Simulation summary

PBEsol gives Sn₃GeSi₈ [P1, no. 1] an E_form of 0.08 eV per atom.

PBEsol gives ordered In₀.₅Ga₀.₅AlO₃ [R3, no. 146] an E_form of -2.44 eV per atom.

PET-OMat-S (machine-learned potential) gives cubic rubidium hexabromostannate an E_form of -1.36 eV per atom.

LDA predicts that Pt₆SiGe₂ [P6̄, no. 174] (remark: doubtful: it includes the strain energy of another functional's geometry) has an E_form of -0.43 eV per atom.

vdW-DF-cx gives a nanosheet of SnSb₂Se₂Te₂ [R3m, no. 160] (1-layer) an E_form of -0.20 eV per atom.

PBEsol gives YAl2N3 [Cmc21] an E_form of -1.54 eV per atom.

r2SCAN predicts that Ga₄PN₃ [P4̄3m, no. 215] (remark: doubtful: it includes the strain energy of another functional's geometry) has an E_form of -0.42 eV per atom.

PBE+D3(BJ) gives ordered HgSe₀.₅Te₀.₅ [P3m1, no. 156] (remark: doubtful: it includes the strain energy of another functional's geometry) an E_form of -0.09 eV per atom.